DFT results

PbSnCdSe3 (space group I4mm), at 2 GPa
functional: GGA-PBEsol
cell parameter a: 4.160 Å
lattice constant c: 17.38 Å
ρ: 7.458 g/cm^3
⟨dNN⟩: 2.787 Å
shortest bond length from Cd to its first coordination sphere: 2.734 Å
maximum distance from Cd to its first-shell neighbors: 2.942 Å

BiSbSe3, 2D sheet, ε_biax = +1.5% in plane
functional: r²SCAN+D4
mh* (harmonic average over directions): 0.996 m₀
energy relative to the unstrained structure: 3.594 meV/atom
mean normal membrane stress (tension positive): 1.369 N/m

HfSnSe3Te (space group Cm), (100) plane strained biaxially by +3%
functional: DFT-LDA
DOS near EF (about ±0.2 eV): 0.443 states/eV per atom

ordered NiSi0.25Ge0.75 (space group I4mm)
functional: GGA-PBE
formation energy from the elements: -0.3 eV/atom

TiGeO4 (space group Cmmm)
functional: GW (G0W0@PBEsol)
theoretical electronic band gap: 3.0 eV

theta-Al2O3 (space group C2/m), -0.8% biaxial strain in the (001) plane
functional: GGA-PBEsol
mh* (harmonic average over directions): 4.172 m₀
energy relative to the unstrained structure: 1.478 meV/atom
average in-plane stress (tensile positive): -3.022 GPa

ordered Sn0.5Si0.5O2 (space group C2221)
functional: r²SCAN
theoretical electronic band gap: 3.6 eV

WSSe, 2D sheet, +4% uniaxial strain along the shortest lattice vector, other dimensions fixed
functional: WC
electron effective mass m*: 0.28 m₀

Cd3Mg4O7 (space group Imm2)
functional: SevenNet-0 (machine-learned potential)
formation energy from the elements: -1.9 eV/atom

KZnCO3F (space group P-6m2)
functional: GW (G0W0@PBE)
theoretical electronic band gap: 3.6 eV

Sn5Zn2O7 (space group C2/m)
functional: r²SCAN
mh* (harmonic average over directions): 0.289 m₀

SiO2 (space group I4/mmm), (001) plane strained biaxially by +1.5%
functional: HSE06@PBE
theoretical electronic band gap: 7.1 eV
experiment: unstrained SiO2 (phase not stated): band gap 9.0 eV (indirect)

Pb2HfSnTe6 (space group P-3m1), external pressure of 3 GPa
functional: GGA-PBE
mean atomic volume: 30 A^3/atom

ordered WS1.5Se0.5 (space group P3m1)
functional: PBE+D3(BJ)
ρ: 8.361 g/cm^3
⟨dNN⟩: 2.430 Å
cell parameter a: 3.183 Å
lattice constant c: 12.29 Å
mean W-site bond distance (CN = 6): 2.440 Å

ordered MgGe0.5Sn0.5O3 (space group Cc)
functional: r²SCAN+D3(BJ)
mh* (harmonic average over directions): 4.409 m₀

CdI2 (space group P42/nmc)
functional: r²SCAN+D3(BJ)
G_Hill: 5.62 GPa
E_VRH: 14.74 GPa
C11: 31.48 GPa
C12: 3.38 GPa
C13: 9.33 GPa
experiment: CdI2 (CdI2 type, P-3m1): shear modulus 8.51 GPa (298 K, Hill average of single-crystal elastic constants, Brillouin scattering)

ordered InGa0.5Al0.5O3 (space group Cm), (001) plane strained biaxially by -1%
functional: GGA-PBEsol
mean atomic volume: 12 A^3/atom

Cs4Mn2O5 (space group Cm)
functional: PBE+U
mean atomic volume: 31 A^3/atom

ordered CdS0.4Se0.6 (space group C2/m)
functional: GGA-PBEsol
remark: doubtful
DOS near EF (about ±0.2 eV): 0.124 states/eV per atom

Cd3Bi2 (space group Pn-3m)
functional: GGA-PBEsol
cell parameter a: 6.890 Å
ρ: 7.667 g/cm^3
⟨dNN⟩: 2.984 Å

SbGa2BN4 (space group Cm), external pressure of 5 GPa
functional: GGA-PBEsol
theoretical electronic band gap: 0.0 eV

W2NbGe2Si4 (space group C2/m)
functional: WC
remark: doubtful: it includes the strain energy of another functional's geometry
formation energy from the elements: -0.3 eV/atom

Ti2CSn MAX phase (space group P63/mmc), (0001) plane strained biaxially by +0.8%
functional: GGA-PBE
DOS near EF (about ±0.2 eV): 0.454 states/eV per atom

Sn2OF2 (space group C2/m), (001) plane strained biaxially by +1%
functional: HSE06@PBE
theoretical smallest valence-to-conduction band gap at the same k-point: 3.428 eV